First-principles data

r2SCAN gives MoAu₅ in P6̄2m (+2% equibiaxial strain in (0001), other strain components zero) a net moment of 0.25 μB/atom.